Simulation summary

Compound & Symmetry & System & Functional & Result \\
\hline
orthorhombic SnGeO$_4$ & Cmmm & -2% (001) biaxial strain & PET-OMat-S (machine-learned potential) & energy relative to the unstrained cell 8.696 meV/atom; mean in-plane stress, positive in tension -6.412 GPa \\
KYHf2O6 & P4/mmm & - & DFT (PBE) & calculated smallest direct gap 3.410 eV \\
Ge2BiSbS5 & Cm & - & DFT (r2SCAN) & volume 25 Å³ per atom \\
InGaAsSb & Pmm2 & +3% biaxial strain in the (001) plane & PBEsol+D3(BJ) & volume 29 Å³ per atom \\